Computed values

With HSE06, we obtain for a magnesium atom occupying a gallium lattice site (site 1 of 4) in monoclinic AlAsGa2Sb2 in Pm (1 out of 8) a substitution energy of 0.80 eV.
With r²SCAN, we obtain for an aluminum atom occupying a gallium lattice site in monoclinic Ca2GaIrO6 in C2/m (1 out of 4) a substitution energy of -3.21 eV.
Calculations on Ga substituting for Zn (site 1 of 3) in YbZn11 in I41/amd (1 in 22) with PET-OMat-S (machine-learned potential) yield a substitution energy of 0.23 eV.
With LDA, we obtain for a platinum atom occupying a silver lattice site in cubic Ag2InMg in Fm-3m (1 out of 16) (remark: doubtful: it includes the strain energy of another functional's geometry) a substitution energy of -1.15 eV.
With optB86b-vdW, we obtain for Hf substituting for Sc (11-fold site) in Sc6RuP2 in P31m (1 in 18) (remark: doubtful: it includes the strain energy of another functional's geometry) a substitution energy of 0.33 eV.
Calculations on Zr substituting for Y in Y2Pd9Te in P4/mmm (1 in 4) with PET-OMAD-S (machine-learned potential) yield a substitution energy of -0.10 eV.
Calculations on an iron atom occupying a nickel lattice site (site 1 of 2) in tetragonal CoNi2Pt3Si6 in P4mm (1 out of 8) with SCAN+rVV10 (remark: doubtful: it includes the strain energy of another functional's geometry) yield a substitution energy of 0.49 eV.
Calculations on Co substituting for Mn in Heusler MnFe2Al in Fm-3m (1 in 8) with SevenNet-l3i5 (machine-learned potential) (remark: not the ground state) yield a substitution energy of 0.21 eV.
With PBEsol, we obtain for a platinum atom occupying a gold lattice site in α-AuTi (1 out of 16) a substitution energy of -0.65 eV.
With LDA, we obtain for an antimony atom occupying a tin lattice site in tetragonal Mg6Sn2Sr in P4/mmm (1 out of 8) (remark: doubtful: it includes the strain energy of another functional's geometry) a substitution energy of -0.27 eV.
With MACE-MPA-0+D3(BJ) (machine-learned potential), we obtain for a boron atom occupying a silicon lattice site in orthorhombic CdLi2O4Si in Pmn2_1 (1 out of 4) a substitution energy of 3.53 eV.
Calculations on O substituting for C in V4Au2CN in P-3m1 (1 in 4) with PBEsol yield a substitution energy of -1.98 eV.
With r²SCAN+rVV10, we obtain for a gallium atom occupying an aluminum lattice site (site 1 of 2) in rhombohedral Al2BInP4 in R3m (1 out of 8) a substitution energy of 0.46 eV.
With r²SCAN, we obtain for a sulfur atom occupying a nitrogen lattice site (site 4 of 4) in orthorhombic N7Sc6Y in Immm (1 out of 14) a substitution energy of 0.70 eV.
Calculations on a mercury atom occupying a copper lattice site in delafossite CuO2Y in R-3m (1 out of 7) with PBEsol yield a substitution energy of 1.51 eV.
Calculations on W substituting for Mo in TaVMoRu in P4mm (1 in 8) with PET-OMat-S (machine-learned potential) yield a substitution energy of 0.17 eV.
With SevenNet-l3i5 (machine-learned potential), we obtain for a scandium atom occupying a zirconium lattice site in cubic Co4NbZr in F-43m (1 out of 4) a substitution energy of 0.10 eV.
With r²SCAN, we obtain for a zinc atom occupying a copper lattice site in tetragonal CuHfP2 in P4/nmm (1 out of 8) a substitution energy of 0.86 eV.
With PBEsol, we obtain for a sulfur atom occupying a nitrogen lattice site (next to 6 V) in rhombohedral N5Ti2V2Zr in R-3m (1 out of 20) a substitution energy of 0.91 eV.
Calculations on Ru substituting for Ir in TiFeIrGa in F-43m (1 in 8) with SCAN+rVV10 (remark: doubtful: it includes the strain energy of another functional's geometry) yield a substitution energy of 0.73 eV.
With PBEsol, we obtain for a bismuth atom occupying a scandium lattice site in scheelite-type scandium orthovanadate in I4_1/a (1 out of 8) a substitution energy of 5.95 eV.
With mBEEF, we obtain for a palladium atom occupying a titanium lattice site in beta-AuTi3 in Pm-3n (1 out of 24) (remark: doubtful: it includes the strain energy of another functional's geometry) a substitution energy of -0.43 eV.
With LDA, we obtain for an antimony atom occupying a phosphorus lattice site (site 4 of 5) in trigonal AsGaIn5P5 in P3m1 (1 out of 20) (remark: doubtful: it includes the strain energy of another functional's geometry) a substitution energy of 0.70 eV.
With MACE-MPA-0 (machine-learned potential), we obtain for Ti substituting for In in InAl2BN4 in P-42m (1 in 8) a substitution energy of -4.29 eV.